First-principles data

SnMgO3 (P21/m)
functional: PET-OMat-S (machine-learned potential)
volume: 13.6 Å³ per atom

Cu4MgS3Te2 (R3m)
functional: LDA
energy of formation: -0.27 eV per atom

CuPdSr2 (R3m)
functional: CHGNet 0.3.0 (machine-learned potential)
volume: 31.9 Å³ per atom

ZnLaAs (P3m1)
functional: SevenNet-0 (machine-learned potential)
remark: without LO-TO splitting
top optical phonon: 186 cm⁻¹

RhIrLa (Imma)
functional: PBEsol
bulk modulus: 174 GPa

ZrBa2Li2Se4S (Cm)
functional: PET-OMat-S (machine-learned potential)
volume: 26.5 Å³ per atom

TiVSiGe3 (C2)
functional: PET-OMAD-S (machine-learned potential)
volume: 14.4 Å³ per atom

Ga2ZrMg (P4/mmm)
functional: LAK
calculated band gap: 0.00 eV

zincblende Si0.5Ge0.5, +2.25% uniaxial strain along [110]
functional: GFN1-xTB (tight binding)
lowest optical phonon at the zone centre (negative if imaginary): 319.1 cm⁻¹

Eu3InO (Pm-3m)
functional: SevenNet-0 (machine-learned potential)
volume: 25.8 Å³ per atom

AlIn2NP2 (I-4m2)
functional: HSE06
volume: 20.2 Å³ per atom

Cu2ScLuO2S2 (P4mm)
functional: PBEsol+U+D3(BJ)-ATM
remark: without LO-TO splitting
top optical phonon: 590 cm⁻¹

anti-CdI2-type Ti2O (P-3m1), -1% uniaxial strain along [1-100]
functional: PBEsol+DMFT
largest lasting moment of a d shell in the paramagnet: 0.091 μB
largest instantaneous moment of a d shell: 1.575 μB
mass enhancement of the quasiparticles: 1.221

ZrNi5 (Cmmm), +1.6% uniaxial strain along [010]
functional: PET-OMAD-S (machine-learned potential)
volume: 11.9 Å³ per atom

CdPb3S2Se2 (R3m)
functional: PBEsol
remark: without LO-TO splitting
top optical phonon: 228 cm⁻¹

Ni2RuGe4 (R-3m)
functional: PBEsol
lowest optical phonon at the zone centre (negative if imaginary): 100.4 cm⁻¹

CuC2N3 (Cmcm), +2% biaxial strain in the (010) plane
functional: LDA
remark: doubtful: it relaxed to a cell whose proportions differ from the given one's by over 8%
volume: 12.4 Å³ per atom

BaAg2Ga3 (P6/mmm)
functional: LDA
volume: 20.2 Å³ per atom

ZnZr3 (P63/mmc)
functional: PBEsol
remark: doubtful: the average over energy may be far from the value at the Fermi level itself, and can even change the other way
density of states within about 0.2 eV of the Fermi level: 1.184 states/eV per atom

CdSr2O3 (P-3m1), on the lattice of Ca2CdO3
functional: WC
calculated band gap: 2.75 eV

BiSBr (P21/m), +0.8% biaxial strain in the (100) plane
functional: HSE06+D3
longest distance from S to its first shell of neighbours: 2.737 Å
strain normal to the (100) plane: -1.378 %

Ba4SbBr5 (Immm)
functional: vdW-DF-cx
mean electron mass: 0.40 electron masses

KCs2OBr (P4/mmm), on the lattice of Cs2KOI
functional: HSE06
calculated smallest direct gap: 1.474 eV

TiCu3 (Pm-3m)
functional: RPA@PBEsol
remark: doubtful: it includes the strain energy of another functional's geometry
energy of formation: 0.11 eV per atom